According to DFT (r2SCAN), Ca3Ga3Sn2O12 (space group Ia-3d) has a density of states at the Fermi level with spin-orbit coupling of 0.56 per eV per atom.
At the r2SCAN+U level, NaZnMoF6 (space group P-31c) shows a ΔHf of -2.78 eV per atom.